Compound  Symmetry  System  Method  Remark  Result
tin dioxide  Fd-3m  at a pressure of 1.5 GPa  GLLB-SC  doubtful  hole mass (harmonic mean over directions) 4.085 m_e
SrGa2As2  P21/c  -1% biaxial strain in the (001) plane  PBEsol  -  hole mass (harmonic mean over directions) 0.536 m_e; energy relative to the unstrained cell 0.937 meV/atom; mean in-plane stress, positive in tension -0.540 GPa
GaAlSc2O6  Cm  (010) biaxial strain, ε = -2.4%  rSCAN  doubtful  hole mass (harmonic mean over directions) 1.601 m_e
ScSi2TaO8  I-4m2  under uniaxial strain of -1% in the [001] direction  optB86b-vdW  -  hole mass (harmonic mean over directions) 2.323 m_e